| formula | system | method | remark | ⁶⁷Zn quadrupolar coupling constant C_Q [MHz] |
|---|---|---|---|---|
| amorphous InGaZnO4 of low density (5.24 g/cm³) | Zn atom (bonded to 4 O; 3.34 Å from the defect) at an O vacancy (charge 0; the missing O was bonded to 2 In and 2 Zn; nearest metals In at 1.5 Å, Zn at 2.3 Å, In at 2.3 Å, Zn at 3.3 Å and Ga at 3.4 Å) | HSE06 on r2SCAN geometries | such values missed their lab check; a learned potential made the glass; the sign means little, as η is near 1 | -30.6 |